Computed values

Task: estimate the rVV10 result for a two-dimensional structure of Zr2TaSe6 (C2/m) (N = 2 layers).
Answer: work function 5.14 eV

Q: What does PBEsol give for the (10-11) surface of WRh3 (P63/mmc) (6.4 Å thin film)?
A: The work function is 4.71 eV.

Q: What does BEEF-vdW give for a (110) surface slab of WCu4Al3 (thickness ~8 Å, Pt replacing the outermost Al atoms)?
A: The work function is 4.95 eV.

Task: estimate the HSE06 result for a (001) surface slab of TaMo (t_film ≈ 11 Å, surface ∥ parent {110}_cubic, outermost Ta → W).
Answer: work function 4.75 eV